DFT results

Q: What does r2SCAN+rVV10 give for Br5CuK2 (I4mm, tetragonal)?
A: The average Bader volume of K is 22.0 Å³, the average Bader volume of Cu is 12.7 Å³ and the average Bader volume of Br is 35.8 Å³.

Q: What does DFT-r2SCAN give for GdO6RuSr2 (P21/c, monoclinic)?
A: The elastic constant C44 is 65.5 GPa, the elastic constant C55 is 56.3 GPa, the elastic constant C66 is 89.5 GPa, the elastic constant C15 is -3.6 GPa, the elastic constant C25 is 4.3 GPa and the elastic constant C35 is -3.7 GPa.

Q: What does DFT-r2SCAN give for the 237Np Mössbauer parameters of Cs2MnNpO6 (I4/mmm, tetragonal)?
A: The neptunium isomer shift referenced to NpAl2 is -78 mm/s.

Q: What does DFT-r2SCAN give for Hf2NiAs (P21/m)?
A: The ε″ (interband, 0.5 eV) is 54, the ε″ (interband, 0.75 eV) is 50, the ε″ (interband, 1 eV) is 32, the ε″ (interband, 1.25 eV) is 20, the ε″ (interband, 1.5 eV) is 15 and the ε″ (interband, 2 eV) is 15.

Task: estimate the DFT-r2SCAN result for V5W3 (Cmmm, orthorhombic).
Answer: wavelength of the reflectance dip 400 nm and minimum reflectance of the dip 50 %

Q: What does r2SCAN+rVV10 give for C13H13NO2S (P-1, triclinic)?
A: The principal component of the electric field gradient at the nitrogen site is -8.04 ×10²¹ V/m², the EFG asymmetry parameter η at the N site is 0.06, the abs(CQ) for N is 3.97 MHz, the N NQR frequency ν_NQR (highest line) is 3.03 MHz, the principal component of the electric field gradient at the sulfur site is -18.2 ×10²¹ V/m² and the EFG asymmetry parameter η at the S site is 0.94.

Q: What does DFT-r2SCAN give for CaAu2SnGe (P4/nmm)?
A: The Au 5d electron count per atom (filled states) is 9.6, the occupied Au 5d band centre relative to EF is -5.14 eV, the Sn 5s electron count per atom (filled states) is 1.6, the occupied Sn 5s band centre relative to EF is -7.37 eV, the Sn 5p electron count per atom (filled states) is 2.9 and the occupied Sn 5p band centre relative to EF is -3.54 eV.

Q: What does DFT-r2SCAN give for CoFeSnV (F-43m, cubic)?
A: The reflectance at 450 nm is 52 %, the reflectance at 550 nm is 51 %, the reflectance at 633 nm is 57 % and the reflectance at 650 nm is 58 %.

Q: What does DFT-r2SCAN give for AuCu2GeS4 (I-42m, tetragonal)?
A: The worst-axis resistivity scaling figure of merit ρ0 × λ is 27.5 ×10⁻¹⁶ Ω m².

Q: What does r2SCAN+rVV10 shifted to the HSE06 gap give for ScPSe2S2 (P-1)?
A: The refractive index in the long-wavelength limit is 2.52, the electronic dielectric constant is 6.37, the real part of the complex refractive index at 589 nm is 2.74, the birefringence in the long-wavelength limit is 0.282, the birefringence (λ = 589 nm) is 0.374 and the photon energy at which the direct absorption coefficient reaches 1 μm⁻¹ is 2.36 eV.

Task: estimate the DFT-HSE06 result for MoO12Tl6 (R-3, rhombohedral).
Answer: calculated VBM–CBM gap 1.45 eV

Q: What does r2SCAN+rVV10 give for AlTe4Y5 (I4/m, tetragonal)?
A: The wavelength of the reflectance dip is 410 nm and the minimum reflectance of the dip is 26 %.

Task: estimate the DFT-r2SCAN result for AcBrO4Tc (C2/m, monoclinic).
Answer: valence-band hole effective mass at an angle of 2° to a 47 mₑ

Q: What does DFT-r2SCAN give for K3LiSi4 (Pnma, orthorhombic)?
A: The K 3p electron count per atom (filled states) is 6.0, the band center ε_3p − E_VBM of occupied K states is -14.57 eV, the Si 3p electron count per atom (filled states) is 3.1 and the band center ε_3p − E_VBM of occupied Si states is -1.78 eV.

Q: What does r2SCAN+rVV10 give for Se2TeZr2 (Immm, orthorhombic)?
A: The ε″ (interband, 3 eV) is 7.3 and the ε″ (interband, 5 eV) is 7.7.

Q: What does r2SCAN + spin-orbit coupling give for PdS4Zr2 (Cm, monoclinic)?
A: The hole-band spin splitting is 69 meV, the CB spin splitting is 0.00 meV and the CB spin-splitting coefficient α is 0.13 eV Å.

Q: What does DFT-r2SCAN give for H2I2O3Pb3 (C2/m, monoclinic)?
A: The H 1s electron count per atom (filled states) is 0.3, the band center ε_1s − E_VBM of occupied H states is -6.13 eV, the I 5p electron count per atom (filled states) is 5.4 and the band center ε_5p − E_VBM of occupied I states is -1.27 eV.

Task: estimate the r2SCAN+rVV10 result for CdMg4Se5 (P3m1, trigonal).
Answer: mean atoms-in-molecules (AIM) charge on Mg 1.65 e, mean atoms-in-molecules (AIM) charge on Cd 0.82 e and mean atoms-in-molecules (AIM) charge on Se -1.48 e

Q: What does DFT-r2SCAN give for AsZr2 (P-62m, hexagonal)?
A: The enthalpy of formation is -1.00 eV per atom.

Task: estimate the DFT-r2SCAN result for CaPt2SrZn (Imm2, orthorhombic).
Answer: principal component of the electric field gradient at the strontium site -6.17 ×10²¹ V/m², EFG asymmetry parameter η at the Sr site 0.76, abs(CQ) for Sr 45.5 MHz, Sr NQR frequency ν_NQR (highest line) 7.21 MHz, principal component of the electric field gradient at the calcium site -2.44 ×10²¹ V/m² and EFG asymmetry parameter η at the Ca site 0.98

Q: What does DFT-r2SCAN give for Ag3CaIn3 (Pmmn, orthorhombic)?
A: The bare Drude plasma energy is 4.74 eV, the minimum Drude plasma frequency over polarization directions is 4.15 eV, the lowest plasmon excitation energy is 10.21 eV, the plasmonic quality factor −ε1/ε2 at 633 nm is 0.88, the solar absorptance of an opaque sample is 27 % and the luminous transmittance of a 10 nm thick film is 24 %.

Q: What does DFT-r2SCAN give for Y2InSn3 (Cmmm)?
A: The bare Drude plasma energy is 5.20 eV, the minimum Drude plasma frequency over polarization directions is 4.88 eV, the lowest plasmon excitation energy is 13.54 eV, the plasmonic quality factor −ε1/ε2 at 633 nm is 0.27, the solar absorptance of an opaque sample is 35 % and the luminous transmittance of a 10 nm thick film is 23 %.

Q: What does DFT-r2SCAN give for InO6ScTe (P312, trigonal)?
A: The bulk-to-shear modulus ratio is 2.04, the P-wave velocity VP is 6.82 km/s, the speed of sound (transverse waves) is 3.72 km/s, the mean acoustic wave velocity is 4.15 km/s, the θD is 538 K and the lower limit of lattice thermal conductivity is 1.5 W/m-K.

Task: estimate the DFT-r2SCAN result for AsHO5SrZn (P212121, orthorhombic).
Answer: bulk elastic modulus 77 GPa

Q: What does r2SCAN+U+rVV10 give for KTiCl3 (P1)?
A: The elastic constant C45 is 0.0 GPa, the elastic constant C46 is -0.2 GPa and the elastic constant C56 is 0.0 GPa.

Q: What does DFT-r2SCAN give for Co3FeHf2 (R-3m, rhombohedral)?
A: The intraband plasma frequency is 3.28 eV, the RMS Fermi velocity is 3.20 ×10⁵ m/s, the figure of merit ρ0λ is 16.9 ×10⁻¹⁶ Ω m², the ħω_p,min is 3.20 eV, the maximum plasma energy ħω_p is 3.43 eV and the figure of merit ρλ along the optimal transport axis is 15.1 ×10⁻¹⁶ Ω m².

Task: estimate the r2SCAN+rVV10 result for Tl2UPu2S6 (C2/m).
Answer: net spin moment 1.09 μB/atom

Task: estimate the r2SCAN+rVV10 result for C24H26Co (P-1, triclinic).
Answer: enthalpy of formation -0.04 eV per atom

Task: estimate the DFT-r2SCAN result for Co3MnN4 (I-42m, tetragonal).
Answer: enthalpy of formation -0.05 eV per atom

Task: estimate the DFT-HSE06 result for Br4Cl2Rb2Ta (C2/m, monoclinic).
Answer: calculated VBM–CBM gap 1.53 eV

Q: What does DFT-r2SCAN give for Ti3Sn (I4/mmm)?
A: The volume per atom is 18.2 Å^3/atom.

Q: What does DFT-r2SCAN give for ReRuV4 (P4/mmm, tetragonal)?
A: The absorption cross section per unit volume of a small sphere in water from 400 to 700 nm is 7.5 μm²/μm³ and the absorption cross section per unit volume of a small sphere in water from 700 to 1350 nm is 3.8 μm²/μm³.